DFT results

* tetragonal CoHf$_2$ (101) in I4/mcm: DFT (r2SCAN) specific surface energy 2.08 J m-2
* cubic SnCoFe$_2$ (331) in F$\bar{4}$3m: DFT (r2SCAN) specific surface energy 1.54 J m-2
* orthorhombic OsGd$_3$ (010) in Pnma: DFT (r2SCAN) specific surface energy 0.95 J m-2
* rhombohedral Zn$_4$Se$_3$S (11$\bar{2}$0) in R3m: DFT (r2SCAN) specific surface energy 0.43 J m-2
* Ca2As3 in P2/c, (100) surface: DFT (r2SCAN) specific surface energy 0.60 J m-2
* Hf5AgSn3 in P63/mcm, (11-22) surface: DFT-PBEsol specific surface energy 1.63 J m-2
* YCuSi in P63/mmc, (10-11) surface: DFT (r2SCAN) specific surface energy 1.56 J m-2
* hexagonal SnMg$_2$ (11$\bar{2}$2) in P$\bar{6}$2m: DFT (r2SCAN) specific surface energy 0.63 J m-2
* tetragonal TiZr$_3$O$_8$ (001) in I$\bar{4}$2m: DFT (r2SCAN) specific surface energy 1.29 J m-2
* trigonal Ti$_2$NH (0001) in P3m1: DFT (r2SCAN) specific surface energy 1.93 J m-2
* trigonal BeCaSbH (11$\bar{2}$0) in P3m1: DFT (r2SCAN) specific surface energy 0.79 J m-2
* tetragonal InTi (110) in P4/mmm: DFT (r2SCAN) specific surface energy 1.29 J m-2
* monoclinic NiAg$_3$F$_6$ (011) in P2$_1$/c: DFT (r2SCAN) (remark: perhaps lowered by a distortion) specific surface energy 0.50 J m-2
* RaF2 in Fm-3m, (331) surface: DFT (r2SCAN) specific surface energy 0.41 J m-2
* La2Rh2Sn in C2/c, (31-1) surface: DFT (r2SCAN) specific surface energy 0.96 J m-2
* hexagonal Mn$_3$Ti$_2$Si (10$\bar{1}$0) in P6$_3$/mmc: DFT (r2SCAN) specific surface energy 2.34 J m-2
* trigonal Sc$_3$Sb$_2$S (10$\bar{1}$2) in P$\bar{3}$m1: DFT (r2SCAN) specific surface energy 0.52 J m-2
* cubic Ni$_5$Hf (211) in F$\bar{4}$3m: DFT (r2SCAN) specific surface energy 2.48 J m-2
* V2PdN in P63/mmc, (0001) surface: DFT (r2SCAN) specific surface energy 2.08 J m-2
* tetragonal Ni$_4$CaP$_3$ (001) in P4/mmm, spin-paired calculation: DFT (r2SCAN) specific surface energy 1.05 J m-2
* monoclinic TlRbGeS$_3$ (110) in C2/m: r2SCAN+rVV10 specific surface energy 0.22 J m-2
* La3GaO6 in Cmc21, (131) surface: DFT (r2SCAN) specific surface energy 1.09 J m-2
* tetragonal Fe$_5$SiB$_2$ (001) in I4/mcm: DFT (r2SCAN) specific surface energy 2.30 J m-2
* trigonal GaAu$_3$Mg$_2$ (10$\bar{1}$4) in P$\bar{3}$m1: DFT (r2SCAN) specific surface energy 0.77 J m-2